Calculated properties

ordered Mg0.2Zn0.8Te (P3m1) by r2SCAN+rVV10 -> net moment 0.00 μB per atom
MoN2Zr (Pnma) by r2SCAN -> net moment 0.00 μB per atom
CuCd2GaTe4 (I-42m) by r2SCAN+rVV10 -> net moment 0.00 μB per atom
Co4TaTi5 (P4/mmm) by r2SCAN (remark: the magnetic order is undecided) -> net moment 0.33 μB per atom
Fe3GaAl2 (Pmmm) by r2SCAN -> net moment 0.00 μB per atom
La3N5P (P3m1) by r2SCAN+rVV10 -> net moment 0.00 μB per atom
quadruple perovskite Cu3Mn4O12Th by r2SCAN -> net moment 0.55 μB per atom [experiment: saturation moment per atom = 0.645 μB (distorted perovskite, NaMn7O12 type, 4.2 K, magnetisation isotherms)]
CeCoSi3 (I4mm) by PBEsol -> net moment 0.00 μB per atom
Rh2Sn (Pnma) by r2SCAN (remark: the magnetic order is undecided) -> net moment 0.11 μB per atom
ErGaPd (Pnma) by r2SCAN (remark: 4f moments left out) -> net moment 0.00 μB per atom
Sr8Cu3In4N5 (Immm) by r2SCAN -> net moment 0.00 μB per atom
Ga4V2O9 (P-3c1) by r2SCAN+U -> net moment 0.00 μB per atom
Cu2O3 (R-3c) by r2SCAN+U -> net moment 0.00 μB per atom
Ge3LiSbTe5 (R3m) by r2SCAN -> net moment 0.00 μB per atom
TaZn2Al (P4/mmm) by r2SCAN -> net moment 0.00 μB per atom
wurtzite HgSe by r2SCAN+rVV10 -> net moment 0.00 μB per atom